Calculated properties

r2SCAN+rVV10 predicts that Cs2CeAg2S4 in C2/m has an electron effective mass of 23.00 mₑ.

r2SCAN+rVV10 predicts that BeIn2Se4 in I-4 has an electron effective mass of 0.20 mₑ.

r2SCAN+rVV10 predicts that SrBi2Se4 in R-3m has an electron effective mass of 0.24 mₑ.

r2SCAN+rVV10 predicts that Rb4YNp3S8 in R-3m has an electron effective mass of 0.48 mₑ.